Calculated properties

SbZr (Cmcm) / r2SCAN+rVV10 / formation energy per atom: -0.84 eV atom⁻¹
ISeY (Pmmn) / r2SCAN+rVV10 / effective hole mass m_h* along the direction of largest mass: 1.04 m0 / valence-band DOS effective mass: 1.55 m0 / energy separation between the highest and second-highest valence bands at the VBM k-point: 0.44 eV / minimum splitting between the top two valence bands near the VBM: 0.01 eV / in-plane electron mass anisotropy m*_max/m*_min: 2.3 / electron effective mass along the lightest in-plane direction: 0.62 m0
Ni₆Se₂Sn (I4̄m2) / r2SCAN+rVV10, from the optical spectrum / ω_p,intra: 3.50 eV
Al₂B₂EuO₇ (R32) / DFT-r2SCAN (remark: the magnetic order is undecided) / total magnetic moment per atom: 0.58 Bohr magnetons per atom
Hg(IO3)2 (P21/c) / r2SCAN+rVV10 / low-frequency dielectric constant: 17.3
RhZn (Pm-3m) / phonons alone in r2SCAN, at 300 K / electron MFP at room temperature from r²SCAN: 17.2 nm
AgLi₂Si₂ (I4₁/amd) / anisotropic Eliashberg theory in PBEsol / superconducting transition temperature from anisotropic Eliashberg theory: 0.0 K
Cs2LiAlAs2 (Ibam) / DFT-PBEsol / volume: 28.3 A^3/atom
IrSSb (Pmn2₁) / r2SCAN+rVV10 / calculated direct band gap: 1.26 eV
PPdRb (P4/nmm) / vdW-DF3-opt2 / formation energy per atom: -0.41 eV atom⁻¹
CdNaSb (Pnma) / DFT-HSE06 / calculated direct band gap: 0.63 eV
MoO₁₀P₂Zr (P4/n) / r2SCAN+rVV10 / volume: 11.8 A^3/atom
AlF₅Sn (P2₁) / DFT-r2SCAN / density ρ: 4.25 g/cc / decomposition energy ΔE_d (compound minus competing phases): 34 meV atom⁻¹ / atomization energy per atom: 4.81 eV atom⁻¹
Na3Ga3S4 (C2/m) / DD-RSH-CAM with spin-orbit coupling / calculated electronic band gap: 2.46 eV
AlCaMg (Imma) / r2SCAN, for the best-conducting or the mean polarisation / energy ħω_pl of the lowest plasma resonance (highest-conductivity or mean polarisation): 11.59 eV
GaLiMgZn (F4̄3m) / DFT-r2SCAN / volume: 15.7 A^3/atom
Al₂CaSe₄ (Cccm) / DFT-r2SCAN / density ρ: 3.83 g/cc / decomposition energy ΔE_d (compound minus competing phases): 6 meV atom⁻¹ / atomization energy per atom: 4.17 eV atom⁻¹
AlCdSr (Imma) / DFT-PBE / volume: 26.0 A^3/atom
BaSb₂Zn (I4/mmm) / r2SCAN+rVV10, for the best-conducting or the mean polarisation (remark: above a zero of ε1 at 1.68 eV that is too damped to count) / energy ħω_pl of the lowest plasma resonance (highest-conductivity or mean polarisation): 12.18 eV
LiMgPO4 (Pna21) / DFT-HSE06 / calculated direct band gap: 7.28 eV
BaGaTl (P6₃mc) / DFT-r2SCAN / volume: 31.1 A^3/atom
NaTh2N3 (Immm) / DFT-PBEsol / formation energy per atom: -1.35 eV atom⁻¹
Ca2ScVO6 (R3) / DFT-r2SCAN / hydrostatic piezoelectric charge coefficient: 25.2 pC/N / minimum principal piezoelectric strain coefficient for a field along the polar axis: -1.4 pC/N / largest shear piezoelectric strain constant: 60.7 pC/N / maximum thickness-shear electromechanical coupling coefficient k²: 33.0 %
BBeSc (P6̄m2) / isotropic Eliashberg theory in PBEsol / superconducting critical temperature T_c from the isotropic Eliashberg equations: 8.8 K